We ran r²SCAN ΔSCF on r²SCAN+rVV10 geometries on a C atom (in C12H14Hf; bonded to 3 C and Hf; C-C 1.41 to 1.49 Å, C-Hf 2.61 Å) of the adsorbed product of the step O-H* + O-Hf(MeCp)2(OMe)* → (O)2Hf(MeCp)2* + MeOH (earlier: Hf(MeCp)2Me(OMe) binds at O-H and loses Me as CH4) on hydroxylated monoclinic HfO₂(-111) surface (2.3 terminal OH/nm², 2.3 bridging OH/nm²) (adsorption density 0.76 nm⁻²) (remark: not checked against measurements; the product may have lower forms) and found that its core-level C 1s binding-energy shift (relative to C bonded to 3 C and Hf in gaseous Hf(MeCp)2Me(OMe)) is 0.14 eV, its initial-state part of the C 1s shift (relative to C bonded to 3 C and Hf in gaseous Hf(MeCp)2Me(OMe)) is 1.17 eV and its final-state (screening) part of the C 1s shift (relative to C bonded to 3 C and Hf in gaseous Hf(MeCp)2Me(OMe)) is -1.03 eV. We ran DFT (r2SCAN) on a suspended (111)-oriented film, 0.46 nm in thickness, of TiAl (#123) (slab of 2 atomic layers, T = 300 K, current in the [11-2] direction, Miller indices based on the 4-atom cell) (remark: not checked against measurements; a lower magnetic state may have been missed; magnetic here, unlike the bulk, perhaps spuriously) and found that its Sharvin conductance per unit width is 4.49 G₀/nm, its area-normalized ballistic conductance is 0.753 ×10¹⁵ S/m², its per-area ballistic conductance ratio (G/A)/(G/A)_bulk is 0.946, its σ/σ_bulk in the constant relaxation time approximation with τ = τ_bulk is 0.923 and its ratio of majority-spin to total ballistic conductance is 54 %.